Calculated properties

| formula | space group | functional | G_Hill [GPa] | modulus of elasticity (Hill average) [GPa] | polycrystalline Poisson's ratio ν (Hill average) | polycrystalline P-wave velocity [km s⁻¹] | v_t (polycrystal) [km s⁻¹] | elastic-constant Debye temperature T_D [K] |
|---|---|---|---|---|---|---|---|---|
| yttrium niobate | P21 | MACE-MPA-0 (machine-learned potential) | 63.23 | 163.0 | 0.289 | 6.266 | 3.413 | 488.0 |